Within PBE+D3, the (100) surface of Mg3Zn2O5 (C2/m) (4.4 Å film) is found to have a work function of 5.3 eV.

Within PBE+D3(BJ), HfSnCl₈ (P2, monoclinic) is found to have a shear modulus (Hill average) of 6.40 GPa, a Young's modulus (Hill average) of 16.18 GPa, a highest zone-centre vibration of the computed cell of 378.3 cm⁻¹ and an energy of mixing from HfCl4 and SnCl4 in the P2/c structure of 2.663 meV/atom.